First-principles data

- fluorinated α-Al₂O₃ (0001) surface with an F coverage of 10.2 nm⁻², top Al atom (originally bonded to 3 F and 3 O) carrying 1 NMe2 (the surface has 1 F fewer), in a rebuilt form of the surface, 1.37 nm² cell: r2SCAN+rVV10 (remark: the starting site has a lower form; the surface has many rebuilt forms, and lower ones may exist) QTAIM charge of the Al atom 2.59 e, Σq_Bader over the ligands -0.76 e, outward relaxation of the Al atom -0.05 angstrom, shortest Al–surface bond length 1.76 angstrom, number of surface bonds retained by the Al atom 5